monoclinic CsSb2F7 (space group C2/c, monoclinic) by r²SCAN → net magnetization 0.00 μB/atom
FeRuIrP2 (space group P3m1) by r²SCAN → net magnetization 0.00 μB/atom
tetragonal CuZnTe2 (space group I-42d, tetragonal) by GGA-PBE → net magnetization 0.00 μB/atom
tetragonal NaB5C (space group P4mm, tetragonal) by r²SCAN → net magnetization 0.00 μB/atom
Ra2LaTaO6 (space group I4/m) by r²SCAN → net magnetization 0.00 μB/atom
tetragonal CsOs2B2 (space group I4/mmm, tetragonal) by r2SCAN+rVV10 → net magnetization 0.00 μB/atom
K2ZnSiO4 (space group I-4) by r²SCAN → net magnetization 0.00 μB/atom
YPd2In (space group Fm-3m) by GGA-PBE → net magnetization 0.00 μB/atom
hexagonal CuIrO2 (space group P63/mmc, hexagonal) by r²SCAN → net magnetization 0.00 μB/atom
triclinic CsCuSnBr6 (space group P1, triclinic) by r2SCAN+rVV10 → net magnetization 0.00 μB/atom
tetragonal Sr2MgMoO6 by r2SCAN+rVV10 → net magnetization 0.00 μB/atom
tetragonal HfCu2Si2 (space group I4/mmm, tetragonal) by r²SCAN → net magnetization 0.00 μB/atom
tetragonal LaEuAsSe (space group P4/mmm, tetragonal) by r2SCAN+rVV10 (remark: the magnetic order is undecided) → net magnetization 1.74 μB/atom
tetragonal GdRuP (space group P4/nmm, tetragonal) by r²SCAN → net magnetization 0.00 μB/atom
defect chalcopyrite CdGa2Se4 by r2SCAN+rVV10 → net magnetization 0.00 μB/atom
LiMgInF6 (space group P321) by r2SCAN+rVV10 → net magnetization 0.00 μB/atom
Cu7Hg2Ga7Cl32 (space group P1) by r²SCAN → net magnetization 0.00 μB/atom
tetragonal ErV2Ga4 (space group I4/mmm, tetragonal) by r²SCAN (remark: 4f moments left out) → net magnetization 0.00 μB/atom
rhombohedral RbKGe2O3 (space group R-3m, rhombohedral) by r²SCAN → net magnetization 0.00 μB/atom
tetragonal Na2ScBr4F (space group P4/mmm, tetragonal) by r2SCAN+rVV10 → net magnetization 0.00 μB/atom
trigonal Th3C2N (space group P-3m1, trigonal) by r²SCAN → net magnetization 0.00 μB/atom
tetragonal NaAlPo2 (space group I4/mcm, tetragonal) by r2SCAN+rVV10 → net magnetization 0.00 μB/atom
NaBiO3 (space group Cmcm) by r²SCAN → net magnetization 0.00 μB/atom
tetragonal Th2BiSb3 (space group P-4m2, tetragonal) by r2SCAN+rVV10 → net magnetization 0.00 μB/atom